| Formula | Space group | Case | Method | Remark | Isotropic hyperfine coupling constant of ¹⁷⁷Hf [MHz] | Axial part (A∥ − A_iso)/2 of the ¹⁷⁷Hf hyperfine tensor [MHz] |
|---|---|---|---|---|---|---|
| polar orthorhombic HfO2 | Pca21, No. 29 | substitutional aluminum on the hafnium site neighboring substitutional tantalum on the hafnium site, charge +1, spin 1/2, about C1 symmetry, nucleus: Hf with 7 O at 2.02 to 2.46 Å, 2.46 Å from the atom with the most spin | DD-PBE0 on HSE06 geometries | the electron may be partly the host's own; the isotropic part lacks core polarization | -8.87 | 0.34 |